Simulation summary

Task: estimate the DFT (PBEsol) result for Co2GeSi (001) (space group #4) (4.5 Å slab).
Answer: γ_surf 2.15 J m-2

Q: What does DFT-LDA give for B2 NiAl (110) (space group #221) (16.2 Å slab)?
A: The γ_surf is 1.95 J m-2.

Q: What does DFT (PBE) give for cubic TiS2 (001) (7.4 Å slab)?
A: The γ_surf is 0.37 J m-2.

Q: What does PET-MAD-S 1.6 (machine-learned potential) give for scheelite-type LuVO4 (001) (space group #88) (11.0 Å slab)?
A: The γ_surf is 0.81 J m-2.

Q: What does SevenNet-0 (machine-learned potential) give for the (100) surface of Cr3Fe4 (space group C2/m) (8.3 Å film)?
A: The γ_surf is 2.41 J m-2.

Task: estimate the DFT (PBE) result for MgZnHgTe3 (100) (space group #44) (8.9 Å slab) (remark: doubtful: it includes the strain energy of another functional's geometry).
Answer: γ_surf 0.25 J m-2

Q: What does rVV10 give for a (001) slab of clinosafflorite (CoAs2) (5.3 Å slab) (remark: doubtful: it includes the strain energy of another functional's geometry)?
A: The γ_surf is 1.13 J m-2.

Task: estimate the DFT-LDA result for D0a TaNi3 (100) (8.5 Å slab) (remark: doubtful: it includes the strain energy of another functional's geometry).
Answer: γ_surf 2.70 J m-2

Q: What does DFT (PBE) give for MgCdS2 (11-20) (space group #156) (6.2 Å slab)?
A: The γ_surf is 0.45 J m-2.

Task: estimate the DFT (PBEsol) result for ZrB12 (001) (space group #225) (7.4 Å slab).
Answer: γ_surf 4.03 J m-2

Task: estimate the MACE-MPA-0 (machine-learned potential) result for MnP-type PtGe (100) (5.7 Å slab).
Answer: γ_surf 1.18 J m-2

Task: estimate the DFT (PBEsol) result for InAlAsSb (11-20) (space group #160) (8.7 Å slab).
Answer: γ_surf 0.57 J m-2

Task: estimate the DFT (PBE) result for Pb2SeTe (11-20) (space group #166) (6.6 Å slab) (remark: doubtful: it includes the strain energy of another functional's geometry).
Answer: γ_surf 0.42 J m-2

Q: What does DFT (PBE) give for NiTi2 (111) (space group #225) (16.7 Å slab) (remark: doubtful: it includes the strain energy of another functional's geometry)?
A: The γ_surf is 1.53 J m-2.

Task: estimate the PET-OMat-S (machine-learned potential) result for the (010) surface of orthorhombic NiGe (space group Pnma) (3.5 Å film).
Answer: γ_surf 1.09 J m-2

Q: What does PET-OMAD-S (machine-learned potential) give for WMoC2 (100) (space group #44) (7.3 Å slab)?
A: The γ_surf is 3.81 J m-2.

Task: estimate the DFT (PBE) result for NiCuIn (11-20) (space group #156) (4.2 Å slab) (remark: doubtful: it includes the strain energy of another functional's geometry).
Answer: γ_surf 1.05 J m-2

Task: estimate the PET-OMAD-S (machine-learned potential) result for InI (001) (space group #63) (9.4 Å slab).
Answer: γ_surf 0.18 J m-2

Q: What does MACE-MPA-0 (machine-learned potential) give for Li2HOI (001) (space group #62) (13.0 Å slab)?
A: The γ_surf is 0.21 J m-2.

Q: What does vdW-DF-cx give for P2-type NaCoO2 (11-20) (4.4 Å slab) (remark: doubtful: it includes the strain energy of another functional's geometry)?
A: The γ_surf is 1.72 J m-2.

Task: estimate the PBEsol+D3(BJ) result for InGaPAs (11-20) (space group #160) (10.4 Å slab) (remark: doubtful: it includes the strain energy of another functional's geometry).
Answer: γ_surf 0.95 J m-2

Task: estimate the DFT (PBEsol) result for the (010) surface of Ti2SiGe (space group P-6m2) (3.5 Å film).
Answer: γ_surf 1.61 J m-2

As measured, In (I4/mmm) has a mean surface energy of 0.6 J/m².
Q: What does RPBE give for the (110) surface of In (space group Im-3m) (13.5 Å film) (remark: doubtful: it includes the strain energy of another functional's geometry)?
A: The γ_surf is 0.20 J m-2.

Task: estimate the revTPSS result for the (100) surface of marcasite-type RuSb2 (space group Pnnm) (12.0 Å film) (remark: doubtful: it includes the strain energy of another functional's geometry).
Answer: γ_surf 1.91 J m-2